Computed values

Formula & Theory & Remark & Result \\
\hline
Y0.7La0.3O0.91N0.39 on GaN & r2SCAN with hybrid band edges & a learned potential made the glass; this method failed a lab check: barrier for electrons & electron barrier 0.679 eV \\
ThN (100) (Fm-3m)/SnO (001) (P4/nmm) & r2SCAN+rVV10 & this method failed a lab check: work of separation & work of separation 0.93 J/m² \\